DFT results

Compound	Space group	Case	Theory	Remark	Result
rhombohedral antimony	-	shear strain of +4.5% between the [0001] and [1-100] directions	WC	doubtful: the k-mesh, or the interpolation on it, may be too coarse	DOS near E<sub>F</sub> (about ±0.2 eV) 0.109 states/eV per atom
Pt<sub>2</sub>Ni<sub>3</sub>Ge<sub>2</sub>Si<sub>3</sub>	P3m1	-	r2SCAN meta-GGA	-	DOS near E<sub>F</sub> (about ±0.2 eV) 0.431 states/eV per atom
CoPt<sub>3</sub>GeSi<sub>3</sub>	Pm	-	DFT (PBE)	-	DOS near E<sub>F</sub> (about ±0.2 eV) 0.298 states/eV per atom
hexagonal MgCuO2	P-6m2, #187	ε_biax = +2% in the (0001) plane, all other strains zero	DFT-LDA	-	DOS near E<sub>F</sub> (about ±0.2 eV) 0.454 states/eV per atom; mean Fermi speed 2.883 10⁵ m/s; average in-plane stress (tensile positive) 5.887 GPa
WSiC<sub>2</sub>	P3m1	-0.5% strain applied along the [11-20] axis	DFT-LDA	-	DOS near E<sub>F</sub> (about ±0.2 eV) 0.327 states/eV per atom
Cu<sub>2</sub>PbNP	P4/mmm	P = 4 GPa	DFT (PBE)	-	DOS near E<sub>F</sub> (about ±0.2 eV) 0.588 states/eV per atom
CoNiSi2	Pmm2	-	WC	-	DOS near E<sub>F</sub> (about ±0.2 eV) 0.382 states/eV per atom; mean Fermi speed 3.840 10⁵ m/s; degree of spin polarisation around E<sub>F</sub> -23.65 %; highest spin magnetic moment among all atomic sites 0.306 μ_B
Co<sub>2</sub>NiAg	R3m	-	vdW-DF-C09	-	DOS near E<sub>F</sub> (about ±0.2 eV) 0.944 states/eV per atom; mean Fermi speed 3.177 10⁵ m/s; degree of spin polarisation around E<sub>F</sub> -63.96 %; highest spin magnetic moment among all atomic sites 1.652 μ_B